DFT results

At the r²SCAN, initial state alone level, Sn4InNbTh3 in Cmcm, orthorhombic (element: Nb) shows a mean initial-state estimate of the Nb 3d5/2 binding energy of 203.44 eV and a range of the initial-state estimates of Nb 3d5/2 over the sites of 0.00 eV.